transition-state theory on ωB97M-V//r2SCAN+rVV10 with a CCSD(T) cluster correction run on amorphous SiO2 surface with an OH density of 4.1 nm⁻², etch step (*O)3Si(OH) + HCl(g) → (*O)3SiCl + H2O(g) (HCl replacing OH), site with one Si atom initially bonded to four O atoms (1.60, 1.63, 1.64, 1.64 Å), 1.45 nm² surface cell (remark: r2SCAN+rVV10 missed its lab check on barriers; one patch of a glass that a learned potential made; one site of one small amorphous model; the surface is metastable, as it has a lower form) finished: log10 of the reaction rate per free site (s⁻¹) from the gas at 1 Torr and 25 °C = -15.6, log10 of the reaction rate per free site (s⁻¹) from the gas at 1 Torr and 250 °C = -8.0, log10 of the reaction rate per free site (s⁻¹) from the gas at 1 Torr and 600 °C = -3.8, log10 of the rate constant (s⁻¹) from the adsorbed state at 25 °C = -10.5, log10 of the rate constant (s⁻¹) from the adsorbed state at 250 °C = -0.9, log10 of the rate constant (s⁻¹) from the adsorbed state at 600 °C = 4.2